Within rev-vdW-DF2//r²SCAN+rVV10, the reaction [C4H9S]* + WOCl4 → Cl* + [C4H9S]WOCl3* at a full inhibitor layer of butanethiol (bound by BuSH → C4H9S* + ½ H2; 5.6 per nm²), less one molecule per cell, on bare (100) face of TiN (1.78 nm² surface unit cell) (remark: not checked against measurements; other bonds change too; the reference layer relaxed to a lower form) is found to have a reaction energy from the separated reactants to the adsorbed products of -1.18 eV and a reaction energy from the separated reactants to the separated products of 0.49 eV.
Within optB88-vdW//r²SCAN+rVV10, the reaction O-H* + Ru(tmm)(CO)3 → O-Ru(CO)3(tmm·H)* (Ru(tmm)(CO)3 = tricarbonyl(trimethylenemethane)ruthenium) on (101) surface of α-cristobalite SiO$_{2}$ with 4.9 single Si-OH groups per nm² (1.63 nm² surface unit cell) (remark: not checked against measurements) is found to have a reaction energy from the separated reactants to the adsorbed products of -0.83 eV.
Tetrakis(dimethylamido)hafnium adsorbed on a full inhibitor layer of imidazole (bound by imidazole + OH* → C3H3N2* + H2O; 3.3 per nm²) on amorphous HfO2 with 6.7 OH per nm² (1.19 nm² cell) was studied in r²SCAN+rVV10 (remark: one patch of a glass that a learned potential made), where its d$_{min}$(Hf_molecule–N_inhibitor) equals 2.50 Å, its h(Hf) of the precursor above the uppermost heavy atom of the unperturbed layer equals -0.3 Å and its Q$_{Bader}$(adsorbate) equals -0.01 e.
Tricarbonyl(trimethylenemethane)ruthenium adsorbed on a full inhibitor layer of butanoic acid (bound by nPrCOOH → C4H7O2* + ½ H2; 6.1 per nm²), less one molecule per cell, on bare Cu(111) (1.48 nm² cell) was studied in r²SCAN+rVV10, where its shortest intermolecular H···H contact (molecule to inhibitor) equals 2.22 Å, its h(Ru) of the precursor above the uppermost heavy atom of the unperturbed layer equals 2.3 Å and its Q$_{Bader}$(adsorbate) equals -0.01 e.
Within r²SCAN+rVV10, the reaction Si-H* + HfCp(NMe2)3 → Si-Hf(C5H5)(NMe2)2* + HNMe2 (HfCp(NMe2)3 = (cyclopentadienyl)tris(dimethylamido)hafnium) on Si-H/NH-terminated β-Si$_{3}$N$_{4}$(0001) (6.0 and 6.0 nm⁻², respectively) (1.50 nm² surface unit cell) (remark: not checked against measurements; the gaseous product is hardly bound there) is found to have a reaction energy from the separated reactants to the adsorbed products of 0.87 eV.
Tetrakis(dimethylamido)hafnium adsorbed on a full inhibitor layer of aniline (bound by aniline → C6H6N* + ½ H2; 3.5 per nm²), less one molecule per cell, on (2×1) oxygen-covered W(110) surface (½ ML in threefold sites) (1.70 nm² surface unit cell) was studied in transition-state theory on optB88-vdW//r²SCAN+rVV10 (remark: not checked against measurements; with estimated vibrations), where its molecular desorption activation energy from the local Arrhenius slope at 250 °C equals 1.20 eV, its common logarithm of k$_{des}$ in s⁻¹ for the molecularly adsorbed species leaving intact at 150 °C equals 4.8, its common logarithm of k$_{des}$ in s⁻¹ for the molecularly adsorbed species leaving intact at 250 °C equals 7.5 and its common logarithm of k$_{des}$ in s⁻¹ for the molecularly adsorbed species leaving intact at 350 °C equals 9.4.
Within transition-state theory on r²SCAN+rVV10, the reaction [C4H9Si]H* + Hf(NMe2)4 → [C4H9Si]Hf(NMe2)3* + HNMe2 (Hf(NMe2)4 = tetrakis(dimethylamido)hafnium) at a full inhibitor layer of butylsilane (bound by SiH3(nBu) → SiC4H10* + H2; 6.3 per nm²), less one molecule per cell, on clean ruthenium (0001) surface (surface cell area 1.57 nm², p = 10 Pa) (remark: not checked against measurements; from a constrained structure, not a true saddle; the reference layer relaxed to a lower form; with estimated vibrations) is found to have a base-10 logarithm of the Arrhenius A factor for reaction from the adsorbed precursor state in s⁻¹ at 250 °C of 8.6 and a log10 of the first-order rate constant for reaction of the adsorbed species, in s⁻¹, at 250 °C of -66.2.